## α-quartz SiO2(0001) with 9.7 geminal silanols per nm², after 9.7 exchanges per nm² of OH for Cl, one impact of a neutral 50 eV Ar atom, incident along the normal, aimed at a point 0.1 Å from the highest Si atom, on a line that passes 1.31 Å from Cl 1.5 Å above the top and 0.10 Å from Si at the top, slab at 0 K
r2SCAN molecular dynamics results
remark: not checked against measurements; one trajectory, not a mean
rotational and vibrational kinetic energy of the Cl2 ejected from the front (as it comes clear): 1.57 eV